First-principles data

1. V_Si near the SiO2/Si0.75Ge0.25(110) interface (Si0.75Ge0.25 pseudomorphic to Si), 0.8 Å into the Si0.75Ge0.25 from interface 2, at a site bonded to 1 O + 3 Si: HISS (remark: one site in one model; includes a wider rearrangement of the stack; not converged with the cell's size; the same calculation in HSE06 missed its lab check) Fermi level position above the Si0.75Ge0.25 VBM where the stable charge state changes between 0 and -1 1.10 eV